First-principles data

GW (G0W0@r²SCAN) run on tetragonal PbTiO3 (P4mm) finished: computed minimum direct band gap = 4.30 eV, quasiparticle weight at the valence band maximum = 0.77, quasiparticle renormalization factor Z at the CBM = 0.74, bandgap calculated with spin–orbit coupling (SOC) = 3.48 eV, computed smallest same-k valence-to-conduction gap with SOC = 4.01 eV